Task: estimate the TASK result for interstitial carbon close to the interface of nitridated SiO₂ on the polar faces of 4H-SiC (1.8 Å into the amorphous SiO2 from interface 1, the Si face, (0001), of 4H-SiC against nitrided SiO2, bonded to 1 C + 1 H at charge +2, bonded to 1 C + 2 Si at charge -2) (remark: one site in one model; a metastable level in HSE06; the defect moves or rebonds away from this site; the same calculation in HSE06 missed its lab check).
Answer: +1/0 CTL referenced to the 4H-SiC VBM 0.14 eV